| Formula | Symmetry | System | Method | Remark | Result |
|---|---|---|---|---|---|
| (010) Pt<sub>2</sub>TiZrSi<sub>2</sub> surface | No. 26 | 14.9 Å film | v2-sregTM | - | workfunction 3.92 eV |
| Sb2SeTe2 | P-1 | Cl substituting for Se (6-fold site), 1 in 6 | PET-MAD-S 1.6+D3(BJ) (machine-learned potential) | - | substitutional energy -0.52 eV |
| TaCrAlC | - | (10-10) film, about 8 Å thick (on the ordered crystal's own axes), with Ti for the outermost Al | HISS | - | net magnetization 0.59 μB/atom |
| BiPd<sub>4</sub>La<sub>2</sub>Sb<sub>3</sub> | No. 115 | Cu<sub>Pd</sub> center (site 2 of 3), 1 in 16 | r2SCAN meta-GGA | - | unit-cell parameter a 4.655 Å; cell length c 10.79 Å; mean dopant–neighbour distance over the 4 closest atoms 2.650 Å; relative change in mean atomic volume -0.264 % |
| AcCuF6 | R-3m | - | DFT (PBEsol) | - | net magnetization 0.25 μB/atom |
| PtRh<sub>2</sub> | No. 62 | - | DFT-LDA | doubtful: it includes the strain energy of another functional's geometry | formation enthalpy 0.00 eV per atom |
| (100) RhYPO surface | No. 129 | 5.9 Å film | DFT-LDA | doubtful | workfunction 4.14 eV |
| TaPd6Cu5 | - | (010) film, about 12 Å thick ({110} on the underlying tetragonal axes), with Ni for the outermost Cu | HISS | - | calculated band gap 0.00 eV |
| (001) SnZnCa surface | No. 62 | 11.9 Å film | AM05 | - | workfunction 1.87 eV |
| HfTa5C6 | C2/m | neutral C interstitial, 36-atom cell, from the pure elements | r2SCAN+SOC | doubtful: it includes the strain energy of another functional's geometry | energy of formation 5.25 eV |
| GaPdRuZr | No. 119 | - | PET-OMat-S (machine-learned potential) | - | bulk modulus B 167 GPa |
| MgYbGe | No. 62 | V<sub>Yb</sub><sup>0</sup> center, 24-atom cell | r2SCAN meta-GGA | - | average outward displacement of the defect's nearest neighbors -0.030 Å; largest host-atom relaxation distance 0.182 Å |
| YF<sub>3</sub> | No. 165 | La<sub>Y</sub> center, 1 in 6 | HSE06 hybrid DFT | - | calculated widest gap in the density of states around E<sub>F</sub> 9.898 eV; calculated gap between the highest occupied and lowest unoccupied levels 9.898 eV |
| Pt2Cu3 | P4/mmm | - | AM05 | doubtful: it includes the strain energy of another functional's geometry | formation enthalpy -0.10 eV per atom |
| (100) CuMgCa surface | No. 129 | 4.2 Å film | HSE06 hybrid DFT | - | calculated band gap 0.00 eV |
| Zn<sub>4</sub>Cd<sub>3</sub>MgO<sub>8</sub> | No. 6 | S<sub>O</sub> center (site 8 of 8), 1 in 16 | GW (G₀W₀@PBE) | - | calculated widest gap in the density of states around E<sub>F</sub> 1.353 eV; calculated gap between the highest occupied and lowest unoccupied levels 1.353 eV |
| RhFeBaAs<sub>2</sub> | No. 119 | - | DFT (PBEsol) | - | lowest q = 0 optical phonon frequency ν<sub>opt</sub> (minus sign if imaginary) 87.65 cm^-1 |
| HfPdAgAl | F-43m | (110) surface, 6.8 Å film | r2SCAN+D3(BJ)-ATM+SOC | doubtful: it includes the strain energy of another functional's geometry | surface energy per unit area 1.74 J m⁻² |
| Si<sub>2</sub>CN<sub>4</sub> | No. 41 | Ge<sub>C</sub> center, 1 in 4 | HSE06 hybrid DFT | - | calculated widest gap in the density of states around E<sub>F</sub> 4.316 eV; calculated gap between the highest occupied and lowest unoccupied levels 4.316 eV |
| (11-20) CoY<sub>2</sub>MgO<sub>6</sub> surface | No. 148 | 5.4 Å film | SevenNet-0 (machine-learned potential) | - | surface energy per unit area 0.76 J m⁻² |
| (11-20) Al<sub>2</sub>CuNi<sub>2</sub> surface | No. 160 | 5.3 Å film | HSE03 | - | workfunction 4.27 eV |
| SnCu<sub>3</sub> | No. 194 | Ca<sub>Sn</sub> center, 1 in 6 | mBEEF | - | density of states within about 0.4 eV of the Fermi energy 0.281 states/eV per atom |
| BeSrSbH | No. 156 | Be<sub>i</sub><sup>0</sup> center, 72-atom cell, from the pure elements | r2SCAN+D4 | - | energy of formation 3.76 eV |
| Ag2Cu2Al3 | R3m | - | HISS | - | density of states within about 0.4 eV of the Fermi energy 0.209 states/eV per atom |
| SrLaPt2P2 | P-3m1 | - | DFT (PBEsol) | without LO-TO splitting | highest-frequency Γ mode without LO–TO splitting 303 cm^-1 |
| CrRh3 | Pm-3m | (311) surface, 4.5 Å film | r2SCAN meta-GGA | doubtful | density of states within about 0.2 eV of the Fermi energy 1.005 states/eV per atom; degree of spin polarisation around E<sub>F</sub> 46.51 %; maximum atom-resolved spin moment 2.261 μB |
| BiIn<sub>2</sub>LaSe<sub>4</sub> | No. 10 | V<sub>Se</sub><sup>0</sup> center (next to 2 Bi, 3 In and 1 La), 32-atom cell | r2SCAN meta-GGA | - | average outward displacement of the defect's nearest neighbors -0.060 Å; largest host-atom relaxation distance 0.464 Å |
| BiAsSe3 | R3m | - | mBEEF | - | m<sub>e</sub>* 0.23 mₑ |
| LaCu3Ga4 | P4/mmm | neutral Cu-on-Ga antisite, 32-atom cell | DFT (PBEsol) | - | density of states within about 0.4 eV of the Fermi energy 0.449 states/eV per atom |
| ZrMnSrN<sub>3</sub> | No. 11 | - | vdW-DF2 | - | density of states within about 0.4 eV of the Fermi energy 0.351 states/eV per atom; degree of spin polarisation around E<sub>F</sub> -18.96 %; maximum atom-resolved spin moment 1.328 μB |
| CsCOF<sub>3</sub> | No. 14 | N<sub>O</sub> center, 1 in 4 | r2SCAN+D4 | - | substitutional energy 5.18 eV |
| TaNb4 | I4/m | (001) surface, 9.8 Å film | DFT-LDA | - | workfunction 3.87 eV |